DFT results

* YAgS₂ in P4̄2₁m, no. 113: HSE12s compression modulus 70 GPa
* In₄AlGaN₆ in Pm, no. 6, under uniaxial strain of +1% in the [100] direction: PET-OMat-S (machine-learned potential) (remark: without LO-TO splitting) ω_max(Γ) 645 cm-1
* KCdGaTe3 in P1: DFT-HSE06 calculated direct gap Eg,dir 1.151 eV
* OsAs₄ in C222₁, no. 20: PET-OMat-S (machine-learned potential) E_f -0.06 eV per atom
* Ga₂AlNP₂ in I4̄m2, no. 119: DFT-HSE06 calculated band gap 1.53 eV
* BaHfV2O8 in P-3m1, +2% biaxial strain in the (10-10) plane: DFT (LDA) strain energy 4.096 meV atom⁻¹, average of the two in-plane principal stresses (tension taken as positive) 1.989 GPa
* Ti₂AgAl₃ in Cmmm, no. 65: DFT-HSE06 near-Fermi-level density of states (DOS, window half-width ≈ 0.2 eV) 0.268 states/eV per atom, modulus of rigidity (Hill average) 71.23 GPa, Young's modulus (Voigt–Reuss–Hill average) 177.6 GPa, isotropic Poisson ratio (VRH) 0.246, longitudinal wave velocity of the polycrystalline aggregate 6.568 km/s, isotropic aggregate VS 3.811 km/s
* SiSn in Pnnm, no. 58: M05-2X calculated direct gap Eg,dir 2.589 eV